## hexagonal YV6Sn6 (space group No. 191), point defect Ga_Sn (6-fold site), site fraction 1/18
DFT-HSE06 results
remark: doubtful: it includes the strain energy of another functional's geometry
substitution energy E_sub: -0.07 eV

## rhombohedral SrY3Co (space group No. 166), point defect Ni_Co, site fraction 1/7
DFT-r2SCAN results
unit cell dimension a: 7.657 Å
c-axis lattice parameter: 9.364 Å
mean dopant-site bond length (CN = 6): 2.751 Å
relative change in volume per atom: 0.411 %